DFT results

- the reaction cyclo[CCCHCHCHCH]* → cyclo[CCCCHCHCH]* + H* on Si-terminated tetragonal WSi2(112) precovered with 14.5 Si per nm², 1.24 nm² cell: optB88-vdW//rev-vdW-DF2 (remark: the same calculation in rev-vdW-DF2 missed its lab check on clean surfaces' barriers; the barrier may be far too high, as the path may not begin at the reactant's lowest pose; the surface itself rearranges; the search may have missed a lower arrangement of the layer) ΔETS relative to the clean surface (gas-phase reference for both) -0.21 eV
- reaction Ru(C2H5)Cp(CO)2* → Ru(C2H5)Cp(CO)* + CO* on Ru(10-15) precovered with 11.8 H per nm², surface cell area 1.69 nm²: rev-vdW-DF2 (remark: this method missed its lab check on clean surfaces' barriers; the saddle has no imaginary mode on a rigid slab; it binds differently on the clean surface) ΔETS relative to the clean surface (gas-phase reference for both) 1.34 eV
- decomposition of surface-bound MoO₂ to surface-bound MoO and O on Mo(110) with 7.1 coadsorbed C atoms per nm², surface cell area 1.12 nm²: optB88-vdW//rev-vdW-DF2 (remark: the same calculation in rev-vdW-DF2 missed its lab check on clean surfaces' barriers; the layer has a lower arrangement that the search missed; the surface itself rearranges; the search may have missed a lower arrangement of the layer; may include a further rebuilding of the surface; the clean surface's value is doubtful) ΔETS relative to the clean surface (gas-phase reference for both) -0.05 eV
- reaction Cu(dmap)2* → Cu(CH3N(CH3)CH2CH(CH2)O)(dmap)* + H* on Al-terminated θ-CuAl2(001) precovered with 21.9 Cu per nm², 1.83 nm² cell, dmap: 1-dimethylamino-2-propoxide: optB88-vdW//rev-vdW-DF2 (remark: the same calculation in rev-vdW-DF2 missed its lab check on clean surfaces' barriers; the layer has a lower arrangement that the search missed; the surface itself rearranges; the layer is metastable; the clean surface was searched harder than the layer) ΔETS relative to the clean surface (gas-phase reference for both) 0.64 eV
- reaction Rh(acac)(CO)2* + O* → Rh(CH3C(O)CHC(CH2)O)(CO)2* + OH* on Rh(211) precovered with 7.9 O per nm², 1.78 nm² cell, acac: acetylacetonate: rev-vdW-DF2 (remark: this method missed its lab check on clean surfaces' barriers; the barrier may be too high, as the path starts above the reactants' lowest state; the layer rearranges into a higher form than its reference, and a lower one may exist; it binds differently on the clean surface; the clean surface's cell may differ in width) ΔETS relative to the clean surface (gas-phase reference for both) 3.49 eV
- reaction SiH3CH3* → CH3* + SiH3* on Si-terminated MnP-type RhSi(011) (axes b < a < c) precovered with 4.4 PF3 per nm², surface cell area 1.58 nm²: optB88-vdW//rev-vdW-DF2 (remark: the same calculation in rev-vdW-DF2 missed its lab check on clean surfaces' barriers; only an estimate, as no saddle converged; it binds differently on the clean surface) ΔETS relative to the clean surface (gas-phase reference for both) 0.69 eV
- SiHCl₃* → SiHCl₂* + Cl* on I-precovered, Si-terminated Mo₃Si(110) (5.9 I/nm²), surface cell area 1.35 nm²: RPBE//rev-vdW-DF2 (remark: the layer rearranges into a higher form than its reference, and a lower one may exist; only an estimate, as no saddle converged; it binds differently on the clean surface; the clean surface's value is doubtful) ΔETS relative to the clean surface (gas-phase reference for both) 3.16 eV
- scission of SiH₃CH₃* into CH₃* and SiH₃* on Si-terminated MoSi₂ (112) in its tetragonal form, precovered with 4.0 PF₃ per nm², surface cell area 1.24 nm²: optB88-vdW//rev-vdW-DF2 (remark: the same calculation in rev-vdW-DF2 missed its lab check on clean surfaces' barriers; the layer has a lower arrangement that the search missed; counts from the reactant's rearranged layer; the top may be too high, as its layer is in a higher form than the reactant's; the search may have missed a lower arrangement of the layer; the clean surface was searched harder than the layer; only an estimate, as no saddle converged; it binds differently on the clean surface) ΔETS relative to the clean surface (gas-phase reference for both) 0.60 eV
- the reaction AlH(CH3)2* → AlH(CH3)* + CH3* on Al/Rh-terminated RhAl(110) precovered with 3.0 PF3 per nm², 1.01 nm² cell: RPBE//rev-vdW-DF2 (remark: the layer rearranges into a higher form than its reference, and a lower one may exist; the clean surface's value is doubtful) ΔETS relative to the clean surface (gas-phase reference for both) 0.70 eV
- reaction Ir(C2H4)2(Cp)* → Ir(C2H4)2* + (Cp)* on Ir(111) precovered with 1.2 (Cp) per nm², surface cell area 1.61 nm²: rev-vdW-DF2 (remark: this method missed its lab check on clean surfaces' barriers; the clean surface's value is doubtful; DFT didn't follow the whole path; it binds differently on the clean surface) ΔETS relative to the clean surface (gas-phase reference for both) 0.63 eV
- the reaction SiCl4* → SiCl3* + Cl* on Si-terminated TaSi2(10-12) precovered with 15.7 F per nm², 1.53 nm² cell: optB88-vdW//rev-vdW-DF2 (remark: the same calculation in rev-vdW-DF2 missed its lab check on clean surfaces' barriers; the layer has a lower arrangement that the search missed; the barrier may be far too high, as the path may not begin at the reactant's lowest pose; the surface itself rearranges; counts from the reactant's rearranged layer; the top may be too high, as its layer is in a higher form than the reactant's; the search may have missed a lower arrangement of the layer; may include a further rebuilding of the surface; it binds differently on the clean surface) ΔETS relative to the clean surface (gas-phase reference for both) 1.53 eV
- reaction TiF₄* + Al* -> TiF₃* + AlF* on aluminum-terminated Al₃Ti(110) precovered with 17.1 Al/nm², surface cell area 1.4 nm²: RPBE//rev-vdW-DF2 (remark: a structure isn't fully relaxed; the surface itself rearranges; the clean surface's value is doubtful; the barrier may be too low, as DFT didn't follow the whole path; DFT didn't follow the whole path; it binds differently on the clean surface; the top lies below the separated reactants or products) ΔETS relative to the clean surface (gas-phase reference for both) 0.89 eV